We ran PBEsol on BrCsI$_2$Sn perovskite in P4/mmm, #123 ((001) in-plane biaxial strain of +1.5%, no out-of-plane cell relaxation) (remark: doubtful: the gap is so narrow that the bands may be inverted) and found that its orientationally averaged effective hole mass (harmonic average) is 0.030 m0.

When Cu$_4$NiPdSn$_2$ in Pmm2, #25 ((001) in-plane biaxial strain of -3%) is calculated with PBEsol, the out-of-plane strain ε$_⊥$ for the (001) orientation is 4.094 %.